Calculated properties

crystal  system  theory  remark  E(Pt site, 4th atomic layer of PtSi) − E(main interface site) [eV]  energy for Pt-site substitution in the PtSi interior with respect to the main interfacial site [eV]
PtSi(001)/Si(001) junction with Mo replacing Pt at the interface  areal density 0.84 × 10¹⁴ cm⁻²  HSE06  an idealized interface; the same calculation in r2SCAN failed its lab check  0.00  -0.29